First-principles data

Within MS2, a sheet of Janus PtSSe in #156 (N = 3 layers) (remark: doubtful) is found to have an E_vac − E_VBM of 5.77 eV.

The (0001) face of corundum-type gallium oxide (slab thickness = 6.8 Å) was studied in HSE06@PBE, where its E_vac − E_VBM equals 8.40 eV.